Computed values

At the PBEsol on HSE06 geometries level, the model's 26 Si atoms bonded to four O in the amorphous SiO2 in a stack of SiO2 on Si(001) under 1.5% biaxial tension (remark: atoms' shifts narrowly missed their lab check; one small model of the interface; the frozen core made Si's shifts 12% too large in test molecules; includes this model's interface dipole) shows an average initial-state Si 2p core-level shift relative to the mean binding energy inside the silicon of 1.55 eV, a lower end of the range of initial-state Si 2p binding energy shifts from the average line inside the Si of 1.06 eV and a maximum initial-state Si 2p core-level shift relative to the mean line inside the Si of 1.97 eV.